Computed values

crystal, system, functional, remark, result
reaction Mo(N(CH3)2)2* → Mo(CH3NCH2)(N(CH3)2)* + H* on Mo/Si-terminated tetragonal MoSi2(110), -, harmonic transition-state theory on r2SCAN+rVV10//rev-vdW-DF2, "the same calculation in rev-vdW-DF2 missed its lab check on barriers; the barrier may be too low, as DFT didn't follow the whole path", "log10 of the forward rate constant in s⁻¹ (200 °C) 6.7; log10 of the forward rate constant in s⁻¹ (300 °C) 7.7; log10 of the forward rate constant in s⁻¹ (400 °C) 8.5; log10 of the backward rate constant in s⁻¹ (300 °C, per site at unit coverages) 6.8"
reaction C2* → 2 C* on Al/Co-terminated CoAl(110) precovered with 6.6 AlCl per nm², 0.91 nm² cell, harmonic transition-state theory on rev-vdW-DF2, this method missed its lab check on clean surfaces' barriers, "log10 of the forward rate constant in s⁻¹ (200 °C) -10.7; log10 of the forward rate constant in s⁻¹ (300 °C) -6.6; log10 of the forward rate constant in s⁻¹ (400 °C) -3.7; log10 of the backward rate constant in s⁻¹ (300 °C, per site at unit coverages) -7.0"
reaction chd* → cyclo[CH2CHCHCHCHCH]* + H* on Al/Ru-terminated RuAl(110), "chd: 1,3-cyclohexadiene", harmonic transition-state theory on optB88-vdW//rev-vdW-DF2, the same calculation in rev-vdW-DF2 missed its lab check on barriers, "log10 of the forward rate constant in s⁻¹ (200 °C) 10.4; log10 of the forward rate constant in s⁻¹ (300 °C) 10.8; log10 of the forward rate constant in s⁻¹ (400 °C) 11.0; log10 of the backward rate constant in s⁻¹ (300 °C, per site at unit coverages) 6.8; log10 of the reaction probability per collision from the gas (300 °C) 0.0"
the reaction CoCl2* + SiCl3* → CoCl* + SiCl4* on Co/Si-terminated CoSi2(110), -, harmonic transition-state theory on rev-vdW-DF2, "this method missed its lab check on barriers; the saddle is only one stage's, and another may be higher; a much lower path may exist; DFT didn't follow the whole path", "log10 of the forward rate constant in s⁻¹ (200 °C, per site at unit coverages) -9.5; log10 of the forward rate constant in s⁻¹ (300 °C, per site at unit coverages) -5.5; log10 of the forward rate constant in s⁻¹ (400 °C, per site at unit coverages) -2.7; log10 of the backward rate constant in s⁻¹ (300 °C, per site at unit coverages) -5.1"
CH2N* → HCN* + H* on the Al-terminated D0₂₃ ZrAl3(110) surface, -, harmonic transition-state theory on optB88-vdW//rev-vdW-DF2, the same calculation in rev-vdW-DF2 missed its lab check on barriers, "log10 of the forward rate constant in s⁻¹ (200 °C) 1.2; log10 of the forward rate constant in s⁻¹ (300 °C) 3.2; log10 of the forward rate constant in s⁻¹ (400 °C) 4.7; log10 of the backward rate constant in s⁻¹ (300 °C, per site at unit coverages) 7.6"
Si2H6* → 2 SiH3* on N(CH3)2-precovered Mo(321) (3.6 N(CH3)2/nm²), 1.11 nm² cell, harmonic transition-state theory on rev-vdW-DF2, "this method missed its lab check on clean surfaces' barriers; an adsorbed state may be short-lived; only a state on top of the layer, and a chemisorbed one may have been missed; it may split as it lands; the layer rearranges into a higher form than its reference, and a lower one may exist; getting through the layer probably has a higher barrier; only an estimate, as no saddle converged", log10 of the forward rate constant in s⁻¹ (200 °C) 11.9; log10 of the forward rate constant in s⁻¹ (300 °C) 11.6; log10 of the forward rate constant in s⁻¹ (400 °C) 11.3
reaction Al(CH3)* → Al* + CH3* on Al/Rh-terminated RhAl(110) precovered with 15.8 Al per nm², 1.01 nm² cell, harmonic transition-state theory on r2SCAN+rVV10//rev-vdW-DF2, the same calculation in rev-vdW-DF2 missed its lab check on clean surfaces' barriers; the surface itself rearranges, "log10 of the forward rate constant in s⁻¹ (200 °C) 3.7; log10 of the forward rate constant in s⁻¹ (300 °C) 5.2; log10 of the forward rate constant in s⁻¹ (400 °C) 6.2; log10 of the backward rate constant in s⁻¹ (300 °C, per site at unit coverages) 9.0"
reaction Ir(EtCp)(cod)* + O* → Ir(cyclo[C(CHCH3)CHCHCHCH])(cod)* + OH* on Ir(211), "cod: 1,5-cyclooctadiene", harmonic transition-state theory on r2SCAN+rVV10//rev-vdW-DF2, "the same calculation in rev-vdW-DF2 missed its lab check on barriers; an adsorbate's ring lies on the surface, and has nearly left its metal; a lower path, on which other bonds change too, may exist; the barrier may be far too high, as the path may not begin at the reactant's lowest pose", "log10 of the forward rate constant in s⁻¹ (200 °C, per site at unit coverages) -6.7; log10 of the forward rate constant in s⁻¹ (300 °C, per site at unit coverages) -3.1; log10 of the forward rate constant in s⁻¹ (400 °C, per site at unit coverages) -0.6; log10 of the backward rate constant in s⁻¹ (300 °C, per site at unit coverages) -11.3"
the reaction CH2CH* → C2H2* + H* on Al/Cu-terminated η2-CuAl(001) (axes b < c < a), -, harmonic transition-state theory on optB88-vdW//rev-vdW-DF2, the same calculation in rev-vdW-DF2 missed its lab check on barriers, "log10 of the forward rate constant in s⁻¹ (200 °C) 4.1; log10 of the forward rate constant in s⁻¹ (300 °C) 5.8; log10 of the forward rate constant in s⁻¹ (400 °C) 7.0; log10 of the backward rate constant in s⁻¹ (300 °C, per site at unit coverages) 5.7"
dissociation of adsorbed HCHO into CH2* and O* on Al-terminated NiAl(100), -, harmonic transition-state theory on rev-vdW-DF2, this method missed its lab check on barriers, "log10 of the forward rate constant in s⁻¹ (200 °C) 6.5; log10 of the forward rate constant in s⁻¹ (300 °C) 7.8; log10 of the forward rate constant in s⁻¹ (400 °C) 8.7; log10 of the backward rate constant in s⁻¹ (300 °C, per site at unit coverages) -4.8; log10 of the reaction probability per collision from the gas (300 °C) 0.0"
AlH2Br* → AlH2* + Br* on W(110), -, harmonic transition-state theory on optB88-vdW//rev-vdW-DF2, the same calculation in rev-vdW-DF2 missed its lab check on barriers, "log10 of the forward rate constant in s⁻¹ (200 °C) 8.1; log10 of the forward rate constant in s⁻¹ (300 °C) 9.0; log10 of the forward rate constant in s⁻¹ (400 °C) 9.5; log10 of the backward rate constant in s⁻¹ (300 °C, per site at unit coverages) 7.6; log10 of the reaction probability per collision from the gas (300 °C) 0.0"
the reaction Hf(CH3)* + H* → Hf* + CH4* on Hf/N-terminated HfN(100), -, harmonic transition-state theory on r2SCAN+rVV10//rev-vdW-DF2, "the same calculation in rev-vdW-DF2 missed its lab check on barriers; the saddle is only one stage's, and another may be higher; a lower minimum lies just before the saddle; DFT didn't follow the whole path", "log10 of the forward rate constant in s⁻¹ (200 °C, per site at unit coverages) -1.0; log10 of the forward rate constant in s⁻¹ (300 °C, per site at unit coverages) 1.6; log10 of the forward rate constant in s⁻¹ (400 °C, per site at unit coverages) 3.5"
the reaction Rh(hfac)(CO)2* → Rh(CF3C(O)CC(CF3)O)(CO)2* + H* on Rh(211) precovered with 5.6 NH per nm², "1.78 nm² cell, hfac: hexafluoroacetylacetonate", harmonic transition-state theory on r2SCAN+rVV10//rev-vdW-DF2, "the same calculation in rev-vdW-DF2 missed its lab check on clean surfaces' barriers; the slab's lower magnetic state isn't used; may be too fast, as any rise to the separated fragments isn't counted", "log10 of the forward rate constant in s⁻¹ (200 °C) 1.3; log10 of the forward rate constant in s⁻¹ (300 °C) 3.4; log10 of the forward rate constant in s⁻¹ (400 °C) 4.9; log10 of the reaction probability per collision from the gas (300 °C, if the layer doesn't block it) 0.0"
the reaction Ta(CH3)3Cl2* → Ta(CH2)(CH3)2Cl2* + H* on Si-terminated TaSi2(10-12) precovered with 11.8 Si per nm², 1.53 nm² cell, harmonic transition-state theory on RPBE//rev-vdW-DF2, "the surface itself rearranges; only an estimate, as no saddle converged; may be too fast, as any rise to the separated fragments isn't counted; the reactant is unbound in this method, so this means little", log10 of the forward rate constant in s⁻¹ (200 °C) -5.1; log10 of the forward rate constant in s⁻¹ (300 °C) -2.2; log10 of the forward rate constant in s⁻¹ (400 °C) -0.2
Al–F bond scission on Al-terminated Ni2Al3(10-11) (*Al(CH3CH(CH2)CH3)F2 → *Al(CH3CH(CH2)CH3)F + *F), -, harmonic transition-state theory on r2SCAN+rVV10//rev-vdW-DF2, the same calculation in rev-vdW-DF2 missed its lab check on barriers, "log10 of the forward rate constant in s⁻¹ (200 °C) 5.5; log10 of the forward rate constant in s⁻¹ (300 °C) 6.9; log10 of the forward rate constant in s⁻¹ (400 °C) 7.9; log10 of the backward rate constant in s⁻¹ (300 °C, per site at unit coverages) 9.4; log10 of the reaction probability per collision from the gas (300 °C) 0.0"
CHNCH* → CHNC* + H* on Pt(111), -, harmonic transition-state theory on r2SCAN+rVV10//rev-vdW-DF2, the same calculation in rev-vdW-DF2 missed its lab check on barriers, "log10 of the forward rate constant in s⁻¹ (200 °C) 5.7; log10 of the forward rate constant in s⁻¹ (300 °C) 7.1; log10 of the forward rate constant in s⁻¹ (400 °C) 8.0; log10 of the backward rate constant in s⁻¹ (300 °C, per site at unit coverages) 6.4"
reaction Ru(dmbd)(CO)3* → Ru(CH3C(CH)C(CH2)CH3)(CO)3* + H* on Ru(0001) precovered with 10.1 H per nm², "1.59 nm² cell, dmbd: 2,3-dimethylbutadiene", harmonic transition-state theory on optB88-vdW//rev-vdW-DF2, "the same calculation in rev-vdW-DF2 missed its lab check on clean surfaces' barriers; a ligand is bound by another atom than usual; the search may have missed a lower arrangement of the layer; may be too fast, as any rise to the separated fragments isn't counted", log10 of the forward rate constant in s⁻¹ (200 °C) 6.8; log10 of the forward rate constant in s⁻¹ (300 °C) 8.0; log10 of the forward rate constant in s⁻¹ (400 °C) 8.8
formation of MoO(NH2)Cl2* and HCl* from MoO(NH2)Cl3* and H* on the (001) facet of β-Mo2N terminated by both molybdenum and nitrogen, -, harmonic transition-state theory on r2SCAN+rVV10//rev-vdW-DF2, "the same calculation in rev-vdW-DF2 missed its lab check on barriers; a much lower path may exist; the path's real top is probably higher; only an estimate, as no saddle converged", "log10 of the forward rate constant in s⁻¹ (200 °C, per site at unit coverages) -35.1; log10 of the forward rate constant in s⁻¹ (300 °C, per site at unit coverages) -26.6; log10 of the forward rate constant in s⁻¹ (400 °C, per site at unit coverages) -20.7; log10 of the backward rate constant in s⁻¹ (300 °C, per site at unit coverages) -16.7"
reaction CuCl* + Al* → AlCl* + Cu* on Al/Cu-terminated θ-CuAl2(101), -, harmonic transition-state theory on optB88-vdW//rev-vdW-DF2, the same calculation in rev-vdW-DF2 missed its lab check on barriers, "log10 of the forward rate constant in s⁻¹ (200 °C, per site at unit coverages) 8.9; log10 of the forward rate constant in s⁻¹ (300 °C, per site at unit coverages) 9.6; log10 of the forward rate constant in s⁻¹ (400 °C, per site at unit coverages) 10.0; log10 of the backward rate constant in s⁻¹ (300 °C, per site at unit coverages) 7.6"
the reaction HCl* → Cl* + H* on Si-terminated PtSi(011) (axes b < a < c) precovered with 6.3 Cl per nm², 1.58 nm² cell, harmonic transition-state theory on optB88-vdW//rev-vdW-DF2, the same calculation in rev-vdW-DF2 missed its lab check on clean surfaces' barriers; the surface itself rearranges, "log10 of the forward rate constant in s⁻¹ (200 °C) 4.2; log10 of the forward rate constant in s⁻¹ (300 °C) 5.4; log10 of the forward rate constant in s⁻¹ (400 °C) 6.2; log10 of the reaction probability per collision from the gas (300 °C, if the layer doesn't block it) -6.8"
dissociation of C2H6* into C2H5* and H* on the Si-terminated HfSi(210) surface (lattice parameters b < c < a), -, harmonic transition-state theory on rev-vdW-DF2, this method missed its lab check on barriers, "log10 of the forward rate constant in s⁻¹ (200 °C) 2.5; log10 of the forward rate constant in s⁻¹ (300 °C) 4.2; log10 of the forward rate constant in s⁻¹ (400 °C) 5.4; log10 of the backward rate constant in s⁻¹ (300 °C, per site at unit coverages) 9.5; log10 of the reaction probability per collision from the gas (300 °C) -7.3"
fragmentation of adsorbed Si3H8 into adsorbed SiH3SiH2SiH2 and one hydrogen adatom on the Si-terminated (112) face of tetragonal WSi2 with silicon predeposited at an areal density of 9.6 atoms/nm², 1.24 nm² cell, harmonic transition-state theory on rev-vdW-DF2, this method missed its lab check on clean surfaces' barriers, log10 of the forward rate constant in s⁻¹ (200 °C) 8.3; log10 of the forward rate constant in s⁻¹ (300 °C) 8.9; log10 of the forward rate constant in s⁻¹ (400 °C) 9.4; log10 of the reaction probability per collision from the gas (300 °C) -1.2
SiH2Cl2* → SiH2Cl* + Cl* elementary reaction on Si-terminated NbSi2 ((10-12) facet) with an Cl precoverage of 9.1 per nm², 1.53 nm² cell, harmonic transition-state theory on optB88-vdW//rev-vdW-DF2, "the same calculation in rev-vdW-DF2 missed its lab check on clean surfaces' barriers; the surface itself rearranges; the layer rearranges into a lower form than its reference; an adsorbed state may be short-lived; it may split as it lands; the layer has a lower arrangement that the search missed; counts from the reactant's rearranged layer; the top may be too high, as its layer is in a higher form than the reactant's; the search may have missed a lower arrangement of the layer; may include a further rebuilding of the surface; only an estimate, as no saddle converged", log10 of the forward rate constant in s⁻¹ (200 °C) -9.8; log10 of the forward rate constant in s⁻¹ (300 °C) -6.3; log10 of the forward rate constant in s⁻¹ (400 °C) -3.9
elementary step SiHCl3* → SiCl3* + H* on the Co/Si-terminated CoSi(100) surface precovered by 1.3 iPr-amd nm⁻², "1.56 nm² cell, iPr-amd: N,N'-diisopropylacetamidinate", harmonic transition-state theory on RPBE//rev-vdW-DF2, "may be too fast, as any rise to the separated fragments isn't counted; the reactant is unbound in this method, so this means little", log10 of the forward rate constant in s⁻¹ (200 °C) 7.4; log10 of the forward rate constant in s⁻¹ (300 °C) 8.3; log10 of the forward rate constant in s⁻¹ (400 °C) 9.0
reaction Ni(CH2CHCH2)(Cp)* → Ni(CH2CHCH)(Cp)* + H* on Ni-terminated δ-Ni2Si(100) (axes b < a < c) precovered with 7.6 H per nm², 1.05 nm² cell, harmonic transition-state theory on RPBE//rev-vdW-DF2, "the layer rearranges into a higher form than its reference, and a lower one may exist; an adsorbate's ring lies on the surface, and has nearly left its metal; the barrier may be too high, as the path starts above the reactants' lowest state; may be too fast, as any rise to the separated fragments isn't counted; the reactant is unbound in this method, so this means little", log10 of the forward rate constant in s⁻¹ (200 °C) 2.4; log10 of the forward rate constant in s⁻¹ (300 °C) 4.3; log10 of the forward rate constant in s⁻¹ (400 °C) 5.6
dissociation of adsorbed cyclo[CH(SiCl2)CHCHCHCH] into adsorbed cyclo[CH(SiCl)CHCHCHCH] and adsorbed Cl on the Si-terminated (021) surface of C49-TiSi2 (cell axes ordered a < c < b), -, harmonic transition-state theory on RPBE//rev-vdW-DF2, -, "log10 of the forward rate constant in s⁻¹ (200 °C) 8.6; log10 of the forward rate constant in s⁻¹ (300 °C) 9.3; log10 of the forward rate constant in s⁻¹ (400 °C) 9.8; log10 of the backward rate constant in s⁻¹ (300 °C, per site at unit coverages) 5.0"
the reaction HCl* → Cl* + H* on Si-terminated IrSi(011) (axes b < a < c) precovered with 12.7 F per nm², 1.57 nm² cell, harmonic transition-state theory on RPBE//rev-vdW-DF2, "the surface itself rearranges; the layer rearranges into a lower form than its reference; the layer has a lower arrangement that the search missed; counts from the reactant's rearranged layer; the search may have missed a lower arrangement of the layer; may include a further rebuilding of the surface; the layer is metastable; only an estimate, as no saddle converged", log10 of the forward rate constant in s⁻¹ (200 °C) 4.3; log10 of the forward rate constant in s⁻¹ (300 °C) 5.4; log10 of the forward rate constant in s⁻¹ (400 °C) 6.2
"SiHCH2CHCH2_ad → CH2CHCH2_ad + SiH_ad on NiSi(010) (Ni/Si-term., b < a < c)", -, harmonic transition-state theory on r2SCAN+rVV10//rev-vdW-DF2, the same calculation in rev-vdW-DF2 missed its lab check on barriers, "log10 of the forward rate constant in s⁻¹ (200 °C) 2.7; log10 of the forward rate constant in s⁻¹ (300 °C) 4.5; log10 of the forward rate constant in s⁻¹ (400 °C) 5.8; log10 of the backward rate constant in s⁻¹ (300 °C, per site at unit coverages) 3.7"